Computed values

1. wurtzite gallium nitride (space group P6_3mc), manganese-vacancy pair (Mn_Ga–V_N), charge +3, spin 2, about Cs symmetry, nucleus: Ga with 4 N at 1.94 to 1.97 Å, 3.34 Å from the atom with the most spin: r2SCAN on HSE06 geometries (remark: the isotropic part lacks core polarization; in a test radical the isotropic part was over 25% off the all-electron value) isotropic hyperfine parameter a(⁶⁹Ga) 23.1 MHz, axial hyperfine coupling constant b of ⁶⁹Ga (with A∥ = a + 2b) 1.26 MHz
2. zinc-blende GaAs (space group F-43m), O on As's site next to Si on Ga's site, charge -1, spin 1/2, about Cs symmetry, nucleus: Ga with 4 As at 2.44 to 2.46 Å, 4.37 Å from the atom with the most spin, mean of 2 alike: HSE06 (remark: this charge is never the stable one; the isotropic part lacks core polarization) isotropic hyperfine parameter a(⁶⁹Ga) 80.3 MHz, axial hyperfine coupling constant b of ⁶⁹Ga (with A∥ = a + 2b) 2.48 MHz
3. zinc-blende GaP (space group F-43m), Mn on Ga's site, charge 0, spin 2, about C3v symmetry, nucleus: Ga with 4 P at 2.36 to 2.37 Å, 3.82 Å from the atom with the most spin, mean of 3 alike: DD-PBE0 on HSE06 geometries (remark: the isotropic part lacks core polarization) isotropic hyperfine parameter a(⁶⁹Ga) 14.6 MHz, axial hyperfine coupling constant b of ⁶⁹Ga (with A∥ = a + 2b) -0.14 MHz
4. monoclinic gallium oxide, oxygen divacancy (V_O–V_O), charge +1, spin 1/2, on the O site with 3 Ga at a mean 1.91 Å and the O site with 3 Ga at a mean 1.87 Å, about C1 symmetry, nucleus: Ga with 4 O at 1.83 to 1.91 Å, 5.79 Å from the atom with the most spin: DD-PBE0 on HSE06 geometries (remark: this charge is never the stable one; the isotropic part lacks core polarization) isotropic hyperfine parameter a(⁶⁹Ga) 36.1 MHz, axial hyperfine coupling constant b of ⁶⁹Ga (with A∥ = a + 2b) 1.48 MHz